Calculations on Sc2TaAg intermetallic in P4/mmm with r²SCAN yield a states at Fermi level with spin-orbit coupling of 0.97 per eV per atom.
With r²SCAN, we obtain for Ba2Pd3Sn5 intermetallic in Ibam a states at Fermi level with spin-orbit coupling of 0.38 per eV per atom.
Calculations on Y4RuIr intermetallic in C2/c with r²SCAN yield a states at Fermi level with spin-orbit coupling of 0.63 per eV per atom and a cohesive energy with spin-orbit coupling of 5.34 eV/atom.
Calculations on lanthanum iridium silver antimonide (La2Ir3AgSb4) in P-4m2 with r²SCAN yield a states at Fermi level with spin-orbit coupling of 0.45 per eV per atom.